Calculated properties

Compound & Symmetry & Theory & Density of states within about 0.2 eV of the Fermi energy [states/eV per atom] \\
\hline
Sc3PtRh2Ga3 & P-62m & r²SCAN & 0.636 \\